Task: estimate the DFT (r2SCAN) result for an aluminum-for-platinum substitution in Cr3Si-type Ta₃Pt (1 in 8).
Answer: average DOS within approximately ±0.4 eV of the Fermi level 0.794 states/eV per atom

Task: estimate the HSE03 result for Mg8In (I4/mmm).
Answer: average DOS within approximately ±0.4 eV of the Fermi level 0.358 states/eV per atom

Task: estimate the DFT (PBEsol) result for a neutral vacancy on the magnesium sublattice (6-fold site) in Mg₂Ge₃O₈ (P6₃mc) (26-atom cell, from the pure elements).
Answer: formation energy 9.35 eV

Task: estimate the hybrid DFT (HSE06) result for the (11-20) surface of InAl3PAs3 (R3m) (8.1 Å film).
Answer: EA 3.94 eV

Task: estimate the WC result for a neutral vacancy on the niobium sublattice (site 4 of 4) in Ta₄Nb₄AsP₇ (Cm) (32-atom cell, from the pure elements) (remark: doubtful: it includes the strain energy of another functional's geometry).
Answer: formation energy 4.76 eV

Q: What does DFT-LDA give for a (010)-oriented surface of Zr₂CrN₃ (Immm) (9.0 Å film)?
A: The WF is 2.99 eV.

Task: estimate the PBEsol+DMFT result for a (100)-oriented surface of Mn₅Al (Cmmm) (3.9 Å film).
Answer: calculated E_g 0.00 eV

Task: estimate the DFT-LDA result for a neutral arsenic-on-antimony antisite defect in GaAl₄As₃Sb₂ (I-4m2) (30-atom cell).
Answer: calculated largest gap near E_F 0.822 eV and calculated gap between the highest occupied and lowest unoccupied levels 0.822 eV